Computed values

formula; space group; case; functional; remark; log₁₀ c_eq (dissolved I atoms per host atom, T = 100 °C); log₁₀ c_eq (dissolved I atoms per host atom, T = 400 °C); log₁₀ c_eq (dissolved I atoms per host atom, T = 800 °C)
Al3Ti; I4/mmm, #139; I interstitial defect, I takes a site of Al and pushes that atom out, under 1 bar of I2, if no compound forms; r²SCAN; "not checked against measurements; the lowest interstitial has a host atom off its site, which may take a high barrier to reach; a lower, broken-up form of the interstitial isn't counted"; -74.7; -43.5; -29.0